Calculated properties

## WMoS4 (Pm)
LDA results
remark: doubtful: it includes the strain energy of another functional's geometry
ΔHf: -0.88 eV per atom

## ordered GaTe0.5Se0.5 (R3m), at p = 4 GPa
PBE+D3(BJ) results
remark: without LO-TO splitting
highest phonon wavenumber at q = 0 (without LO–TO splitting): 312 cm⁻¹